DFT results

* TaMo3S4Se2Te2 (#156): HSE06+D3(BJ) volume 19.0 Å³ per atom
* LiScCu4 (#216): BEEF-vdW density of states within about 0.2 eV of the Fermi level 0.681 states/eV per atom
* TaRu5Si4 (#123), biaxially strained by -1.5% in the (110) plane: HSE density of states within about 0.2 eV of the Fermi level 0.279 states/eV per atom, mean in-plane stress, positive in tension -5.863 GPa
* LiZnBiF6 (#143): SCAN+rVV10 mean electron mass 0.70 electron masses
* SbNTe (#14): HSE06+D3(BJ) (remark: doubtful) mean electron mass 0.60 electron masses
* Ba4BiAsO8 (#65), uniaxially strained by +0.75% along [100]: MACE-MPA-0 (machine-learned potential) energy relative to the unstrained cell 0.293 meV/atom, uniaxial stress, positive in tension 0.704 GPa
* NaBaAgHfSe4 (#82): GGA-PBEsol (remark: doubtful) mean electron mass 1.07 electron masses
* ordered Ga0.4Al0.6P (#160), 1 GPa: GGA-PBEsol static permittivity 11.2
* TiTaGe (#139): AM05 energy of formation -0.51 eV per atom
* ZrRuAuZn (#47): SG4 density of states within about 0.2 eV of the Fermi level 0.516 states/eV per atom, mean Fermi velocity 4.437 10⁵ m/s
* PdCuO2 (#12): vdW-DF-cx density of states within about 0.2 eV of the Fermi level 0.155 states/eV per atom
* ordered PbSe0.5S0.25Te0.25 (#6): mBEEF energy of formation -0.45 eV per atom
* AuSn2 (#58): HSE density of states within about 0.2 eV of the Fermi level 0.250 states/eV per atom
* BTaO4 (I41/amd): GGA-PBEsol (remark: without LO-TO splitting) top optical phonon 986 cm⁻¹
* CaAg5 (#191): GGA-PBEsol resistivity times mean free path, ρλ (along c) 7.626 10⁻¹⁶ Ω m²
* MgAl2Se4 (#111): DFT-LDA bulk modulus 45 GPa
* ordered PbZnSe0.5S0.5Te (#6): GGA-PBEsol (remark: doubtful) static permittivity 21.5
* Mg6TlGaN (#216): PET-OMat-S (machine-learned potential) bulk modulus 49 GPa
* CuAg2C3N3S3 (#8), biaxially strained by +2.4% in the (001) plane: HSE calculated smallest direct gap 3.469 eV, energy relative to the unstrained cell 3.099 meV/atom, mean in-plane stress, positive in tension 0.917 GPa
* PbSi4C (#44): HISS density of states within about 0.2 eV of the Fermi level 0.225 states/eV per atom
* Cu2HgPbS4 (#121), 1 GPa: r2SCAN+SOC density of states within about 0.2 eV of the Fermi level 0.211 states/eV per atom
* ordered LiCl0.5I0.5 (#122), biaxially strained by -3% in the (001) plane: r²SCAN volume 25.5 Å³ per atom
* M-type lutetium tantalate, uniaxially strained by -0.5% along [001]: PET-MAD-S 1.6 (machine-learned potential) energy relative to the unstrained cell 0.280 meV/atom, uniaxial stress, positive in tension -1.466 GPa
* Ru2PtNi (#99): GGA-PBEsol elastic Debye temperature 461.8 K
* CuCNSe (#160): EV93 calculated smallest direct gap 2.538 eV
* Ti3MoCuNi (#139): GGA-PBEsol calculated band gap 0.00 eV
* Zr2RuSi2 (#127): PET-OMat-S (machine-learned potential) lowest optical phonon at the zone centre (negative if imaginary) 81.87 cm⁻¹
* AgIn3As2Se2 (#115): PBEsol0 calculated smallest direct gap 1.079 eV
* Nb3W2 (#166): PET-OMAD-S (machine-learned potential) energy of formation -0.03 eV per atom
* ordered TiTa0.5Nb0.5Cu4 (#12): PET-OMAD-S (machine-learned potential) lowest optical phonon at the zone centre (negative if imaginary) 74.70 cm⁻¹
* Ti2RhPtGa2 (#187): r²SCAN (remark: without LO-TO splitting) top optical phonon 303 cm⁻¹
* Fe2Ni2Al (R-3m): DFT-LDA density of states within about 0.2 eV of the Fermi level 1.042 states/eV per atom, spin polarisation near the Fermi level -61.72 %, largest spin moment on one atom 2.617 μB